clean (001) face of TiSi2 in the C54 structure, N atom (bonded to 2 Si and 2 Ti of the surface) of reacted NO (split into N (on Si and Ti) and O (on Si and Ti)), at a coverage of 0.64/nm²
functional: r2SCAN on r2SCAN+rVV10 geometries
remark: the thin slab distorts; the surface is metastable, as it has a lower form; other products may be lower
atoms-in-molecules (AIM) charge on N in the ground state: -2.12 e
Bader atomic charge q(N) in the core-hole final state, hole charge counted: -1.67 e
Bader electrons gained by the adsorbate upon core-hole creation (overestimates the charge transfer): 0.56